We ran LDA against the same mixture relaxed again on Cr2SiO5 [No. 141] (compare: mixture) and found that its energy in LDA above the mixture of its competing phases is 46 meV per atom. When Li2NiSi [No. 216] (compare: mixture) is calculated with LDA against the same mixture relaxed again, the energy in LDA above the mixture of its competing phases is 29 meV per atom. We ran LDA against the same mixture relaxed again on TiV3O [No. 129] (compare: mixture) and found that its energy in LDA above the mixture of its competing phases is 2 meV per atom. When SrAg4Sb2 [No. 166] (compare: mixture) is calculated with LDA against the same mixture, the energy in LDA above the mixture of its competing phases is 19 meV per atom. When LiMgGa10O16 [No. 20] (compare: mixture) is calculated with LDA against the same mixture relaxed again, the energy in LDA above the mixture of its competing phases is 31 meV per atom. When CoScTe [No. 216] (compare: mixture) is calculated with LDA against the same mixture relaxed again, the energy in LDA above the mixture of its competing phases is -55 meV per atom. We ran LDA against the same mixture relaxed again on Sc3SiB5 [No. 155] (compare: mixture) and found that its energy in LDA above the mixture of its competing phases is 28 meV per atom.